amorphous hydrogenated silicon carbide (a-SiC:H) containing 42 at.% hydrogen (Si40C44H60 model), one Kr atom, deepest energy well in a single cell, centered 2.44 Å from the closest atom of the undisturbed matrix, with a closest contact of 2.59 Å between Kr and H; PBE0-D3(BJ) on r2SCAN+rVV10 geometries (remark: not checked against measurements; the glass is a bond-switching model); solution energy (relative to the free gas, negative if bound) -0.11 eV
otherwise H-covered Si(001)-2×1, band of the antisymmetric B-H stretch of BH2 bonded to two Si (one mode per cell) at the reacting site after the step B2H6(g) → BH3* + BH3(g) (at the two atoms of one dimer (bare Si and bare Si)), 2.4 nm² cell; rev-vdW-DF2 (remark: the product may have lower forms); harmonic normal-mode frequency 2544 cm^-1
wurtzite GaN containing 16.7 at.% lanthanum relative to total cations, (0001) epitaxial film, biaxial strain of 0%, alloy modelled by one Ga40La8N48 SQS, spatially uniform P reversal passing through hexagonal BN-like layers; DFT (PBEsol) (remark: the same calculation in r2SCAN+rVV10 missed its lab check; real films switch at far lower fields); forward intrinsic coercive field (maximum-slope estimate from the switching path) 36.8 MV/cm; theoretical intrinsic coercivity from the steepest slope of the polarization-reversal path, backward 37.2 MV/cm
amorphous In2O3, O atom (neighbours In at 2.04 Å (which has 5 O), In at 2.07 Å (5 O), In at 2.16 Å (5 O); 2.89 Å from the defect) at an O vacancy (charge 0; the missing O was bonded to 4 In; nearest metals In at 1.6 Å, In at 2.1 Å, In at 2.1 Å and In at 2.7 Å); HSE06 ΔSCF on r2SCAN geometries (remark: not checked against measurements; a learned potential made the glass; it may ionize in a larger cell); O 1s BE shift vs. mean O BE of the defect-free film 0.29 eV
amorphous In-Ga-Zn oxide (In:Ga:Zn = 5:1:6), O atom (bonded to 3 In; to 4 In without the defect; 2.91 Å from the defect) at an O vacancy holding one H (charge -1; as H on metal; the missing O was bonded to 1 In, 1 Ga and 1 Zn; nearest metals Ga at 1.8 Å, Zn at 2.1 Å, In at 2.7 Å, In at 3.0 Å and Zn at 3.0 Å); r2SCAN meta-GGA (remark: such values missed their lab check; a learned potential made the glass; it may ionize in a larger cell; metals trap two of the electrons, and in HSE06 such forms are almost never as stable as charge +1; includes a lasting rearrangement of the glass); ¹⁷O quadrupole coupling C_Q (eQV_zz/h) 3.30 MHz; η (EFG) 0.56
adlayer of Cp on Ru(10-11), surface cell area 0.93 nm²; rev-vdW-DF2 (remark: a forced packing, past saturation); work function at an adsorbate density of 4.3 nm⁻² 3.72 eV; mean Bader partial charge summed over each adsorbate, at 4.3 adsorbates per square nanometer -0.54 e
AlN(0001) surface with 3/4 ML NH2 and 1/4 ML NH3 atop Al, after substitution of Cl for 1.0 NH2 per nm², 1.00 nm² surface cell; HSE06//r2SCAN+rVV10 (remark: the polar slab has an unscreened field); vacuum-level shift ΔE_vac from the unmodified surface, with the slab-interior potential as reference 0.54 eV
decomposition of C2H4* into CH2CH* and H* over Si/Ti-terminated TiSi2(131) in the C54 phase (lattice constants ordered a < b < c); r2SCAN+rVV10//rev-vdW-DF2 (remark: the same calculation in rev-vdW-DF2 missed its lab check; the barrier may be too low, as DFT didn't follow the whole path); forward activation barrier from the adsorbed reactant 0.95 eV; transition-state energy referenced to the vapour-phase reactant -0.56 eV
amorphous In-Zn oxide (In:Zn = 1:2), O atom (neighbours Zn at 2.00 Å (which has 4 O), Zn at 2.10 Å (4 O), In at 2.13 Å (5 O), In at 2.24 Å (6 O); 2.61 Å from the defect) at interstitial H (charge 0; as H on metal; nearest metals Zn at 1.7 Å, Zn at 1.8 Å, Zn at 2.5 Å, Zn at 3.1 Å and In at 3.3 Å); HSE06 on r2SCAN geometries (remark: a learned potential made the glass; the structure isn't a minimum in HSE06; this form is never the stable one in HSE06); Ns↑ − Ns↓ in the atom's PAW sphere 0.002 electrons; p-orbital spin population in the atom's PAW sphere 0.078 electrons
bare GaN(10-10) surface, ordered monolayer of the thiol C8H18S (R-SH → RS* + H*, R = octyl, H* on a surface anion), packing density 3.04 molecules/nm², 1 per supercell; rev-vdW-DF2 (remark: not checked against measurements); reaction energy per molecule relative to the uncoated surface and gas-phase molecules (negative = favorable) -3.35 eV; reaction energy per unit area relative to the uncoated surface and gas-phase molecules (negative = favorable) -10.2 eV/nm²
amorphous In-Ga-Zn oxide (In:Ga:Zn = 1:3:6), In atom (bonded to 5 O at 2.05 to 2.19 Å), defect-free, quenched sample 3; r2SCAN with semicore states (remark: such values missed their lab check, which had only other elements; a learned potential made the glass); quadrupole coupling constant C_Q of ¹¹⁵In 146 MHz
iridium (Ir) [#225], freestanding 1.16 nm thick membrane with (100) surface orientation, made, 6-atomic-layer-thick film; PBEsol on rescaled r2SCAN geometries (remark: not checked against measurements); energy per atom relative to the bulk crystal at 0 K 0.501 eV atom⁻¹; effective surface energy γ_eff at 0 K (excess energy per nominal area) 3.28 J/m2
gas-phase dissociative ionization e⁻ + Hf(MeCp)Me → HfMe⁺ + MeCp + 2 e⁻; ωB97M-V//ωB97X-D3(BJ) (remark: not checked against measurements; spin-contaminated); thermodynamic energy threshold E_thr at 0 K 10.68 eV
elementary step AlFI2* + * → AlFI* + I* on Al3Ti(110) with Al termination; RPBE//rev-vdW-DF2 (remark: this method puts whole depositions too far uphill); ΔEr (each adsorbed species calculated separately) 0.07 eV
thermal ALD of RhSi on Si-terminated MnP-type RhSi(011) (axes b < a < c) from [RhCl(CO)2]2, then SiHCl3, then H2, doses: 10 Pa for 2 s then 100 Pa for 10 s then 100 Pa for 10 s, with 5 s purges; a mean-field microkinetic model on optB88-vdW//rev-vdW-DF2 (worse than guessing on published processes) (remark: this model missed its lab check; growth from the precursor alone may be false; the model has no sink for the precursor's carbon, so any that stays limits growth; saturation is unsure, as dense layers rebuild the surface; self-limited growth, off the film's composition, with solid C favoured); net GPC (Rh, 100 °C) 1.3 atoms/nm²; net GPC (Si, 100 °C) 0.51 atoms/nm²
amorphous InGaZnO4 generated with a cooling rate of 270 K/ps, Zn atom (bonded to 3 O; to 4 O without the defect; 1.91 Å from the defect) at an O vacancy holding one H (charge +1; as H on metal; the missing O was bonded to 1 In and 3 Zn; nearest metals Zn at 1.9 Å, Zn at 2.3 Å, In at 2.6 Å, Zn at 2.9 Å and Ga at 3.2 Å); r2SCAN meta-GGA (remark: such values missed their lab check; a learned potential made the glass; includes a lasting rearrangement of the glass); ⁶⁷Zn quadrupole coupling constant (C_Q) 50.4 MHz; η (EFG) 0.34
bare MgO(100), Cl atom (bonded to Zr, and to Mg of the surface; one of 4 alike) of intact adsorbed ZrCl4, coverage 0.71 per nm²; PBEsol ΔSCF on r2SCAN+rVV10 geometries (remark: not checked against measurements; a bond of the surface opens); Cl 2p3/2 core-electron binding energy shift (ΔCEBE) relative to Cl bound to Zr in an isolated ZrCl4 molecule -2.56 eV
dissociative electron attachment to gas-phase RhOCl yielding Cl⁻ and RhO; B2GP-PLYP-D3(BJ)//ωB97X-D3(BJ) (remark: not checked against measurements); thermodynamic energy threshold E_thr at 0 K -0.25 eV
indium(III) phosphide (InP) [#216], magnesium replacing indium at the intrinsic stacking fault on the (111) plane, charge state -1; r2SCAN (VASP) (remark: not checked against measurements; uncertain by about 0.005 eV from the potential step across the fault); dopant segregation energy at the site closest to the fault plane, taken from the side of the polar fault with the lower dopant energy, negative values meaning segregation is favored 0.012 eV; dopant segregation energy at the most favorable site near the fault, taken from the side of the polar fault with the lower dopant energy, negative values meaning segregation is favored -0.002 eV
Rh_Co in CoSi2(111) (Si-terminated, site depth 3.8 Å); RPBE on rescaled rev-vdW-DF2 geometries (remark: the same calculation in rev-vdW-DF2 missed its lab check on pure metals; the thin clean slab is slightly more stable with its upper planes slid); E_f(Rh_Co) vs. solid Rh and FM bulk Co -0.05 eV
a free-standing (111) film of 5 cation layers cut from non-polar orthorhombic (Pbcn) ZrO2, indexed on a 5.0 × 5.6 × 5.2 Å cell, with 2 H2O taken up on each face per 48 Å² cell; r2SCAN on r2SCAN+rVV10 geometries (remark: not checked against measurements); E_rel of the parent crystal (reference: bulk monoclinic P21/c) 125.9 meV per cation
Si substituting for Al at the 180° domain wall on (10-10) in wurtzite AlN, IDB* (zigzag), biaxial (0001) strain of +2%, defect charge state +1, areal density on the wall 1/(93 Å²), wall motion with no bowing or kinks allowed; HSE06 on r2SCAN+rVV10 geometries (remark: not checked against measurements; uncorrected for its images' field, which can attract the wall); Ea for the wall step through the defect, easier direction 3.006 eV; barrier to the wall stepping through the defect in the less favorable direction 3.149 eV; highest overall energy barrier for domain-wall motion past the defect in the easier direction 3.070 eV; highest overall energy barrier for domain-wall motion past the defect in the harder direction 3.149 eV
wurtzite AlN with In on 8.33% of the cation sites, (0001) film at 0% biaxial strain, one quasi-random Al44In4N48 cell; DFT-LDA (remark: the same calculation in r2SCAN+rVV10 missed its lab check); εxx^∞ (x ⊥ c) 4.66; optical dielectric constant along the c-axis 4.88
AlCl2/Mo(110) adsorption system; rev-vdW-DF2 (remark: some starts fell apart, so it may be short-lived); minimum adsorbate–surface Al–Mo distance 2.54 Å; minimum adsorbate–surface Cl–Mo distance 2.60 Å; largest Al-Cl bond length inside the adsorbate 2.30 Å
dissociative electron attachment to gas-phase SiOCl yielding O⁻ and SiCl; r2SCAN-D4//ωB97X-D3(BJ) (remark: not checked against measurements); thermodynamic energy threshold E_thr at 0 K 4.33 eV
bare NiAl(110) surface, surface Ni atom (bonded to 6 Al and 4 Ni, and to I of the adsorbate; level with the adsorbate-free surface's top heavy atom) beside intact adsorbed SiI4, areal coverage of 1.08 per square nanometer; r2SCAN on r2SCAN+rVV10 geometries (remark: at best metastable, as a reacted form is lower); initial-state Bader charge of Ni (no core hole) -1.40 e; atoms-in-molecules (AIM) charge on Ni with the core vacancy present and its charge counted -0.59 e
α-vanadium hemicarbide, r²SCAN geometry, a < c < b setting; PBEsol + Boltzmann transport with a constant mean free path (remark: the same calculation in r2SCAN missed its lab check); low-field Hall coefficient R0 for H ∥ a at T = 295 K 7.35 ×10⁻¹⁰ m³/C; low-field ordinary Hall constant at 295 K for a field applied along the b direction (positive if hole-like) 2.53 ×10⁻¹⁰ m³/C; ordinary part of the weak-field Hall coefficient at 295 K for H//c (RH < 0 if electron-like) 4.54 ×10⁻¹⁰ m³/C; direction-averaged ordinary low-field Hall coefficient RH at 295 K (negative for electrons) 4.81 ×10⁻¹⁰ m³/C
V_O defect in the interface region of Si4O5N2 on Si(001), 0.3 Å into the amorphous Si4O5N2 from interface 1, total charge 0, reaction: Si-Si + HF → Si-F + H-Si; RPBE + transition-state theory with a kT/h prefactor (remark: one path at one site in one model; the reactants have a lower arrangement; not checked against measurements); log10 of the ZPE-corrected forward rate constant in s⁻¹ at 125 °C 9.7; log10 of the ZPE-corrected forward rate constant in s⁻¹ at 400 °C 11.3
an isolated pair of neutral Al and Hg atoms, lowest electronic state found, relative to the separate atoms; scalar-relativistic Hartree-Fock (remark: not checked against measurements); interaction energy at a separation of 0.6 Å 856.5 eV; interaction energy at a separation of 0.7 Å 512.8 eV; interaction energy at a separation of 0.8 Å 322.7 eV; interaction energy at a separation of 0.9 Å 206.9 eV; interaction energy at a separation of 1 Å 132.0 eV; interaction energy at a separation of 1.1 Å 84.74 eV
reaction Hf(N(CH3)2)(NH3)* → Hf(N(CH3)2)* + NH3* on Hf/N-terminated HfN(100); RPBE//rev-vdW-DF2 (remark: this method puts whole depositions too far uphill; the program warned about an electronic state); ΔEr (each adsorbed species calculated separately) 0.23 eV
polar Pca2₁ ZrO2 containing Sc on 6.25% of cation sites together with compensating O-site vacancies on 1.56% of O sites, +2% biaxially strained (111) film, disorder represented by a single Zr30Sc2O63 SQS, concerted polarization flip, polar and spacer layers exchanging roles; HSE06 on r2SCAN+rVV10 geometries; theoretical band-gap energy (at the transition state) 5.3 eV
Si-O bond breaking by H2O in the water-solvated Si(OH)3-OSiH3 cluster model of SiO2, associative reaction in pure water with 3 more waters included explicitly; ωB97M-V/SMD//B3LYP-D4 (remark: this method missed its lab check; the change with temperature is unreliable); ΔG‡ at 80 °C (maximum rise in G from the reactants or any prior minimum) 96.6 kJ/mol; per-bond log10 TST rate (rate in s⁻¹) in water alone at T = 80 °C -1.4; ΔG‡ at 160 °C (maximum rise in G from the reactants or any prior minimum) 112.8 kJ/mol; per-bond log10 TST rate (rate in s⁻¹) in water alone at T = 160 °C -0.6